At the PBEsol on HSE06 geometries level, the B–Li complex (B_{Al}–Li_{Al}) in Al1 N1 (charge -1, spin 1/2, about C1 symmetry, nucleus: Al with 4 N at 1.88 to 1.93 Å, 4.31 Å from the atom with the most spin) shows a ²⁷Al CQ of 2.82 MHz and a local spin population from Voronoi analysis of 0.011 electrons.

At the HSE level, C on Al's site next to C on Al's site in alpha-Al2O3 in R-3c (charge +3, spin 1/2, about C1 symmetry, nucleus: Al with 6 O at 1.83 to 2.00 Å, 1.89 Å from the atom with the most spin) shows a ²⁷Al CQ of -2.43 MHz, an EFG asymmetry parameter η of 0.65, a local spin population from Voronoi analysis of -0.008 electrons, a s-projected spin magnetization within the atom's PAW sphere of -0.003 electrons, a net p-electron spin within the atom's projector augmented-wave sphere of -0.005 electrons and a d-orbital spin population in the atom's PAW sphere of -0.002 electrons.